Simulation summary

Calculations on SnBiAsTe (R-3m) with r2SCAN+rVV10 yield an enthalpy of formation of -0.13 eV per atom. Calculations on PbHgO3 (R-3c) with r2SCAN yield an enthalpy of formation of -0.71 eV per atom. With r2SCAN, we obtain for Ni3PtAl4 (P4/mmm, tetragonal) an enthalpy of formation of -0.75 eV per atom. Calculations on LiScNiAl3 (Cmcm, orthorhombic) with PBE yield a volume of 16.6 Å^3/atom. With r2SCAN, we obtain for Li3Si (Fm-3m) a crystal density of 1.39 g/cc, an energy of cohesion of 2.57 eV per atom and an electronic DOS g(EF) of 0.327 per eV per atom. With PBE, we obtain for C14 Laves phase BaMg2 a crystal density of 3.05 g/cc, a ΔE vs. competing phases of -21 meV/atom, an energy of cohesion of 1.72 eV per atom and an electronic DOS g(EF) of 0.89 per eV per atom. Calculations on Tl2SiS3 (P-1, triclinic) with PBE yield an enthalpy of formation of -0.60 eV per atom. With r2SCAN+rVV10, we obtain for anhydrous magnesium perchlorate (R-3, rhombohedral) an enthalpy of formation of -0.59 eV per atom. Experimentally, Mg(ClO4)2 (P21/c) has a formation enthalpy of -135.97 kcal/mol, or -0.53602 eV/atom (298 K).